First-principles data

* Ru2PtCuAl2 [P4/mmm], (110) surface, 4.3 Å film: PBEsol surface energy 1.98 J/m2
* SrTiIr [P4/nmm], (100) surface, 10.7 Å film: r2SCAN surface energy 1.20 J/m2
* Sc2Te3 [C2/c], (010) surface, 18.3 Å film: N12 (remark: doubtful: it includes the strain energy of another functional's geometry) surface energy 0.23 J/m2
* Hg3STe2 [Cmc21], (100) surface, 13.4 Å film: PBEsol surface energy 0.15 J/m2
* TiMnIrZn [F-43m], (110) surface plane, 8.5 Å thick: MACE-MPA-0 (machine-learned potential) surface energy 1.83 J/m2
* VIr3 [P63/mmc], (0001) surface, 4.3 Å film: r2SCAN surface energy 2.67 J/m2
* ScPdIn2 [C2/m], (110) surface plane, 11.2 Å thick: PET-MAD-S 1.6 (machine-learned potential) surface energy 1.06 J/m2
* Sr2Ca2SbBiO [I4mm], (100) surface, 4.8 Å film: HSE06 (remark: doubtful: it includes the strain energy of another functional's geometry) surface energy 0.74 J/m2
* Sn3GeSe4 [P2/c], (110) surface plane, 10.5 Å thick: HSE06 (remark: doubtful: it includes the strain energy of another functional's geometry) surface energy 0.07 J/m2
* Ti2Cr2C3 [R-3m], (10-11) surface plane, 10.1 Å thick: PBEsol surface energy 3.21 J/m2
* Ag4Al5 [P-1], (001) surface plane, 13.5 Å thick: r2SCAN surface energy 0.76 J/m2
* Pt4Pd3 [Immm], (010) surface plane, 7.8 Å thick: PBEsol surface energy 2.08 J/m2
* Co6Ga5Al [Cmmm], (010) surface plane, 12.0 Å thick: N12 (remark: doubtful: it includes the strain energy of another functional's geometry) surface energy 1.81 J/m2
* SrAgCu [I-4m2], (100) surface plane, 4.3 Å thick: r2SCAN surface energy 0.81 J/m2
* Ba4Mg3Ag [P4/mmm], (110) surface plane, 8.9 Å thick: HSE06 (remark: doubtful: it includes the strain energy of another functional's geometry) surface energy 0.44 J/m2
* Y5RuIr4 [P4/mmm], (110) surface plane, 9.6 Å thick: LDA (remark: doubtful: it includes the strain energy of another functional's geometry) surface energy 1.86 J/m2